Computed values

r2SCAN with HSE06 band edges predicts that the Pb/Ge(110) interface has a Schottky barrier to the conduction band of 0.692 eV and a Schottky barrier to the valence band of -0.0392 eV. Experiment gives Pb on Ge a Schottky barrier for electrons of 0.38 eV (300 K, n-type; average where reported values spread).
r2SCAN+rVV10 with HSE06 band edges predicts that a fcc Cu(110) contact to cubic BAs(110), fit 3 (remark: this method failed a lab check: a barrier's change between two metals on one substrate) has a Schottky barrier to the conduction band of 1.34 eV and a Schottky barrier to the valence band of 0.411 eV.
r2SCAN+rVV10 with HSE06 band edges gives a fcc Au(110) contact to cubic Y<sub>2</sub>Ti<sub>2</sub>O<sub>7</sub>(110) (remark: this method failed a lab check: a barrier's change between two metals on one substrate) a Schottky barrier to the conduction band of 1.47 eV and a Schottky barrier to the valence band of 3.03 eV.
r2SCAN+rVV10 with HSE06 band edges predicts that P63/mmc Ta2GaC(0001) on P63/mmc BN(0001) (remark: this method failed a lab check: a barrier's change between two metals on one substrate) has a Schottky barrier to the conduction band of 2.47 eV and a Schottky barrier to the valence band of 3.05 eV.
r2SCAN+rVV10 with HSE06 band edges predicts that R32 Ni3Se2(10-11) on Pnma MoO3(100) (remark: this method failed a lab check: a barrier's change between two metals on one substrate) has a Schottky barrier to the conduction band of 0.263 eV and a Schottky barrier to the valence band of 2.94 eV.
r2SCAN+rVV10 with HSE06 band edges predicts that Fm-3m Co2MnSi(111) on Fm-3m Li2S(111) (remark: this method failed a lab check: a barrier's change between two metals on one substrate) has a Schottky barrier to the conduction band of 1.22 eV and a Schottky barrier to the valence band of 3.11 eV.
r2SCAN+rVV10 with HSE06 band edges gives a WC-type ZrTe(10-11) contact to hexagonal GaN(11-20) (remark: this method failed a lab check: a barrier's change between two metals on one substrate) a Schottky barrier to the conduction band of 0.938 eV and a Schottky barrier to the valence band of 2.26 eV.
r2SCAN+rVV10 with HSE06 band edges gives a trigonal SiTe<sub>2</sub>(0001) contact to cubic Li<sub>2</sub>Te(111) (remark: this method failed a lab check: a barrier's change between two metals on one substrate) a Schottky barrier to the conduction band of 2.90 eV and a Schottky barrier to the valence band of 0.0233 eV.